## diffusion of the pair of substitutional Cu and a vacancy on Ti sites along the Σ5 (210)[001] symmetric tilt grain boundary in rock-salt TiN
r2SCAN results
remark: not checked against measurements
segregation energy from the same defect in bulk TiN (negative if bound): -1.19 eV